When substitutional Ni on the Zn site (Ni<sub>Zn</sub>) in zinc-blende ZnS is calculated with r2SCAN with HSE06 band edges (remark: a further charge may be stable; this method missed its lab check), the q<sub>max</sub> (stable charge states) is 1 e and the lowest stable net charge is -1 e.
We ran ωB97M-V//ωB97X-D3(BJ) on the gas-phase dissociation VH(vinyl)3⁻ (rearranged) → V(vinyl)3⁻ (rearranged) + H (remark: not checked against measurements; unsure, as CCSD(T) disagrees) and found that its ΔE of dissociation at 0 K is 2.76 eV.
We ran r2SCAN+rVV10//rev-vdW-DF2 on the splitting of surface-bound SiH<sub>3</sub>N(C(CH<sub>3</sub>)(NCH(CH<sub>3</sub>)<sub>2</sub>))(CH(CH<sub>3</sub>)<sub>2</sub>) into surface-bound SiH<sub>3</sub> and N,N'-diisopropylacetamidinate fragments on the Si-terminated (111) face of NiSi<sub>2</sub> (iPr-amd: N,N'-diisopropylacetamidinate) (remark: the same calculation in rev-vdW-DF2 missed its lab check; a lower, chelated state may have been missed) and found that its energy barrier for the surface reaction from the adsorbed initial state is 0.26 eV.
When polar orthorhombic (Pca21) Hf0.5Zr0.5O2 with uncompensated vacancies on 1.56% of the O sites ((001) film at +2% biaxial strain, one quasi-random Hf16Zr16O63 cell, uniform polarization reversal with the polar and spacer layers swapping roles) is calculated with HSE06 on r2SCAN+rVV10 geometries, the calculated bandgap energy (at the transition state) is 2.22 eV.
We ran r2SCAN + T-matrix on Nb on C's site in 4H-SiC (P63mc) (4H polytype, quasi-cubic (k) C site, charge +1, Nb relaxed off the site) (remark: not checked against measurements; the defect's scattering is probably a little low; a charged defect's resonance can depend on the cell's size) and found that its lowest resonant phonon-scattering frequency, sharp or broad, from the scattering phase shifts is 4.0 THz.
We ran DD-r2SCAN on a vacancy–H defect pair (V<sub>Ga</sub>–H<sub>i</sub>) in beta-gallia (Ga site type: 4 × O at mean 1.84 Å, spin polarization 2 μB at q = 0 and 1 μB at q = -1, metastable minimum used for q = 0) (remark: one charge is never the lowest (negative U); the spin is unsure; the carrier changes its orbital on the way; from an extrapolated curve; such barriers missed their lab check, and real ones can be far lower) and found that its electron capture barrier E<sub>b</sub> (classical, CCD, initial charge state q = 0) is 0.67 eV.
We ran PBEsol ΔSCF on r2SCAN+rVV10 geometries on an O atom (in C4H10O2Sb; bonded to C and Sb; one of 2 alike) of the adsorbed product of the step Si-H* + Sb(OEt)3 → Si-Sb(OEt)2* + EtOH on silicon (100) surface in the 2×1 reconstruction with one hydrogen atom bonded to each dimer atom (surface coverage 0.85 nm⁻²) (remark: its lab check passed, but had no case like this; the product may have lower forms; less sure, as electrons probably drifted into a level that the hole pulls down) and found that its BE(O 1s) relative to E<sub>vac</sub> of the surface prior to adsorption (single-line experimental calibration) is 535.79 eV.
When a Ga vacancy near the interface of a SiO<sub>2</sub> layer on a GaN(1-100) substrate (3.4 Å deep in GaN, measured from interface 2, 4-fold coordinated by N) is calculated with DFT-r2SCAN (remark: one site in one model; a metastable level in HSE06; the defect moves or rebonds away from this site; the same calculation in HSE06 missed its lab check), the E(+3/0) − E<sub>V</sub>, with E<sub>V</sub> of GaN is 0.23 eV.